| Formula | Space group | Theory | Bulk modulus [GPa] |
|---|---|---|---|
| NiZrS2 | Pnma | r²SCAN | 105 |
| Sc8NiCu2 | C2/m | r²SCAN | 74 |
| NaPmPt4 | F-43m | r²SCAN | 158 |
| La2NiGa10 | I4/mmm | r²SCAN | 81 |
| HfTa3Cr8 | P3m1 | r²SCAN | 244 |
| Cu6GaSi | P-6m2 | r²SCAN | 157 |
| MgMnPdAu | F-43m | r²SCAN | 114 |
| Mg3Rh2Pt | P-3m1 | r²SCAN | 132 |
| C6H7IO3 | P2_1 | r²SCAN+rVV10 | 15 |
| Co2RuZnN | P4/mmm | r²SCAN | 224 |
| C4H12Cl4N2Pt | Cmce | r²SCAN+rVV10 | 19 |
| K2MgV2O7 | P42/mnm | r²SCAN | 40 |